Simulation summary

| Compound | System | Functional | Result |
|---|---|---|---|
| β-Si3N4(0001) with 6.0 NH2 and 6.0 NH per nm² | reaction Ga-N-H* + BCl3 → Ga-N-BCl2* + HCl (next cycle's ligand exchange; following N-H* + GaMe3 → N-GaMe2* + CH4 and then N-GaMe2* + NH3 → N-GaMe(NH2)* + CH4 and then N-GaMe(NH2)* + NH3 → N-Ga(NH2)2* + CH4; the grafted Ga is bonded to one N and one NH2 of the surface), 1.50 nm² cell | r2SCAN+rVV10 | d(B–N) of the new bond in the product 1.36 Å |
| 2×2 Ga adatom structure of clean GaN(000-1) | reaction B(C2H5)3(g) → B(C2H5)2* + C2H5* (dissociative adsorption; B(C2H5)2 goes to the N rest atom and C2H5 to the Ga adatom) at an adatom and the nearest rest atom (bare Ga and bare N), surface supercell of 1.05 nm² | r2SCAN+rVV10 | d(B-N) of the new bond, product 1.47 Å; d(C-Ga) of the new bond, product 1.96 Å |